Simulation summary

We ran r2SCAN meta-GGA on orthorhombic ordered In0.75Ga0.25 (Pmmn) and found that its width of the photon-energy range with hyperbolic dispersion is 0.00 eV and its interband ε2 averaged over 800–2500 nm is 88. When tetragonal ZrTiRh4Zn2 (P4/mmm) is calculated with r2SCAN meta-GGA, the width of the photon-energy range with hyperbolic dispersion is 0.00 eV and the interband ε2 averaged over 800–2500 nm is 46. We ran r2SCAN meta-GGA on tetragonal Zr8Bi (I4/mmm) and found that its width of the photon-energy range with hyperbolic dispersion is 0.00 eV and its interband ε2 averaged over 800–2500 nm is 53. When orthorhombic Y4Ni3Pt (Pmm2) is calculated with r2SCAN meta-GGA, the width of the photon-energy range with hyperbolic dispersion is 0.00 eV and the interband ε2 averaged over 800–2500 nm is 31.